## InScYN3 (P3m1, No. 156)
PBE results
lattice parameter along the a axis: 3.356 angstrom
lattice parameter c: 8.042 angstrom
calculated density: 6.156 g cm⁻³
avg. NN distance rNN: 2.330 angstrom

## trigonal Te (P3221)
r2SCAN+D3(BJ) results
lattice parameter along the a axis: 4.465 angstrom
lattice parameter c: 5.939 angstrom
calculated density: 6.199 g cm⁻³
avg. NN distance rNN: 2.851 angstrom
minimum first-shell coordination distance d_min of Te: 2.851 angstrom
longest Te–neighbour distance in the first coordination sphere: 2.851 angstrom
lab value: a = 4.457, c = 5.927 Å (A8, hexagonal, 298 K), density 6.24 g/cm³ (hexagonal (trigonal symmetry), 298 K)

## FeBi3O6 (P31c, No. 159)
PBE+U results
lattice parameter along the a axis: 7.725 angstrom
lattice parameter c: 6.159 angstrom

## ordered ZrS1.5Te0.5 (P3m1, No. 156), biaxially strained by +3% in the (0001) plane
PBE+D3(BJ) results
lattice parameter along the a axis: 3.702 angstrom
lattice parameter c: 12.11 angstrom
calculated density: 4.694 g cm⁻³
avg. NN distance rNN: 2.648 angstrom
minimum first-shell coordination distance d_min of S: 2.539 angstrom
longest S–neighbour distance in the first coordination sphere: 2.625 angstrom

## wurtzite cadmium monosulfide (P63mc, No. 186), biaxially strained by -0.75% in the (0001) plane
PBE results
lattice parameter along the a axis: 4.172 angstrom
lattice parameter c: 6.885 angstrom
calculated density: 4.623 g cm⁻³
avg. NN distance rNN: 2.561 angstrom
minimum first-shell coordination distance d_min of S: 2.561 angstrom
longest S–neighbour distance in the first coordination sphere: 2.571 angstrom
lab value: unstrained CdS (greenockite, P63mc): density 4.9 g/cm³ (298 K); unstrained CdS (hexagonal, P63mc): a = 4.136, c = 6.714 Å (300 K)

## ZrHfGe2O8 (I-4, No. 82), uniaxial strain ∥ [001]: -4.5%
PBEsol results
lattice parameter along the a axis: 4.916 angstrom
lattice parameter c: 10.03 angstrom
calculated density: 7.437 g cm⁻³
avg. NN distance rNN: 1.840 angstrom
minimum first-shell coordination distance d_min of Zr: 2.157 angstrom
longest Zr–neighbour distance in the first coordination sphere: 2.191 angstrom

## CdGeO2Br2 (Pmm2, No. 25), at 6 gigapascals
PBE+D3(BJ) results
lattice parameter along the a axis: 3.351 angstrom
unit-cell parameter b: 3.619 angstrom
lattice parameter c: 8.458 angstrom
calculated density: 6.100 g cm⁻³
avg. NN distance rNN: 2.154 angstrom
minimum first-shell coordination distance d_min of Cd: 2.174 angstrom

## ordered Mg0.25Zn0.75S (P3m1, No. 156)
PBEsol results
lattice parameter along the a axis: 3.833 angstrom
lattice parameter c: 12.60 angstrom
calculated density: 3.612 g cm⁻³
avg. NN distance rNN: 2.334 angstrom
minimum first-shell coordination distance d_min of Mg: 2.389 angstrom
longest Mg–neighbour distance in the first coordination sphere: 2.453 angstrom

## Y2CdSe4 (P3m1), at 0.5 GPa
PBEsol results
lattice parameter along the a axis: 4.649 angstrom
lattice parameter c: 12.09 angstrom
calculated density: 4.447 g cm⁻³
avg. NN distance rNN: 2.629 angstrom
minimum first-shell coordination distance d_min of Se: 2.481 angstrom
longest Se–neighbour distance in the first coordination sphere: 2.886 angstrom

## BiAu14Eu3 (P3m1, No. 156)
PBE+U results
lattice parameter along the a axis: 5.630 angstrom
lattice parameter c: 14.03 angstrom

## ordered Si0.5Ge0.5 (I-4m2, No. 119), biaxially strained by -2.4% in the (001) plane
PBEsol results
lattice parameter along the a axis: 3.829 angstrom
lattice parameter c: 16.92 angstrom
calculated density: 4.045 g cm⁻³
avg. NN distance rNN: 2.367 angstrom
minimum first-shell coordination distance d_min of Si: 2.347 angstrom
longest Si–neighbour distance in the first coordination sphere: 2.376 angstrom

## Pb2Cs2Br3I3 (Cmmm, No. 65), biaxially strained by -0.75% in the (010) plane
PBEsol results
lattice parameter along the a axis: 12.12 angstrom
unit-cell parameter b: 12.62 angstrom
lattice parameter c: 5.792 angstrom
calculated density: 4.879 g cm⁻³
avg. NN distance rNN: 3.150 angstrom
minimum first-shell coordination distance d_min of Br: 2.919 angstrom

## ordered Sn0.2Si0.8C (R3m, No. 160), biaxially strained by -1.5% in the (0001) plane
PBEsol results
lattice parameter along the a axis: 3.126 angstrom
lattice parameter c: 39.36 angstrom
calculated density: 4.355 g cm⁻³
avg. NN distance rNN: 1.895 angstrom
minimum first-shell coordination distance d_min of Si: 1.844 angstrom
longest Si–neighbour distance in the first coordination sphere: 1.911 angstrom

## Co3Ti3Ge2Si (P-62m, No. 189)
PBEsol results
lattice parameter along the a axis: 6.078 angstrom
lattice parameter c: 3.658 angstrom
calculated density: 7.006 g cm⁻³
avg. NN distance rNN: 2.420 angstrom

## rammelsbergite (nickel diarsenide) (Pnnm, No. 58), uniaxial strain ∥ [010]: +1.2%
PBEsol results
lattice parameter along the a axis: 4.709 angstrom
unit-cell parameter b: 5.823 angstrom
lattice parameter c: 3.521 angstrom
calculated density: 7.175 g cm⁻³
avg. NN distance rNN: 2.344 angstrom
minimum first-shell coordination distance d_min of Ni: 2.344 angstrom
lab value: NiAs2 (oP6, Pnnm): a = 4.79 Å (on the paper's own axes); unstrained NiAs2 (rammelsbergite, Pnnm): density 7.1 g/cm³

## Ca3BN2Br3 (R32, No. 155), biaxially strained by +2% in the (0001) plane
r2SCAN results
lattice parameter along the a axis: 16.34 angstrom
lattice parameter c: 11.85 angstrom
calculated density: 2.899 g cm⁻³
avg. NN distance rNN: 2.227 angstrom
minimum first-shell coordination distance d_min of Ca: 2.313 angstrom
longest Ca–neighbour distance in the first coordination sphere: 2.370 angstrom